DFT results

the Nb-Ru-Co-Al compound NbRu5CoAl5 [No. 119] (at 9 gigapascals) was studied in PBEsol, where its density of states N(E) averaged over approximately EF ± 0.4 eV equals 0.555 states/eV per atom.